Calculated properties

Q: What does DFT-PBEsol give for Ti₂Co₂Ag in #127?
A: The bulk modulus is 173 GPa.

Task: estimate the PET-OMAD-S (machine-learned potential) result for InB3PBi3 in Pmm2.
Answer: bulk modulus 69 GPa

Task: estimate the DFT (r2SCAN) result for Nb₄CrOsB₄ in #83.
Answer: bulk modulus 287 GPa

Q: What does DFT-PBEsol give for SrCr₂O₅ in #11?
A: The bulk modulus is 70 GPa.

Q: What does DFT (r2SCAN) give for In2Al3As4Sb in Imm2?
A: The bulk modulus is 64 GPa.

Q: What does PET-MAD-S 1.6 (machine-learned potential) give for CaYPd2Sn2 in P-3m1?
A: The bulk modulus is 60 GPa.

Q: What does DFT-PBEsol give for CaScSb₂ in #139?
A: The bulk modulus is 40 GPa.

Q: What does MACE-MPA-0 (machine-learned potential) give for MnCo₂Ni₉ in #139 (I4/mmm ordering, 67% unlike pairs)?
A: The bulk modulus is 205 GPa.

Q: What does DFT-PBEsol give for GaB2P3 in Imm2?
A: The bulk modulus is 133 GPa.

Task: estimate the DFT-PBEsol result for PtPd₂Ga in #123.
Answer: bulk modulus 209 GPa

Q: What does DFT (r2SCAN) give for CsInCdCl₆ in #149 (constrained to the CsGaCdCl₆ lattice)?
A: The bulk modulus is 24 GPa.

Q: What does DFT (r2SCAN) give for nickel diphosphide (NiP₂) in #205 (constrained to the PtP₂ lattice)?
A: The bulk modulus is 66 GPa.

Q: What does PET-OMAD-S (machine-learned potential) give for SrCuSn in #194?
A: The bulk modulus is 42 GPa.

Task: estimate the DFT (r2SCAN) result for TiTaFeNi in F-43m (remark: doubtful).
Answer: bulk modulus 179 GPa

Q: What does MACE-MPA-0+D3(BJ) (machine-learned potential) give for Sr₂CdPBi in #36?
A: The bulk modulus is 40 GPa.

Task: estimate the PET-OMAD-S (machine-learned potential) result for Sr₄CaHg in #123.
Answer: bulk modulus 16 GPa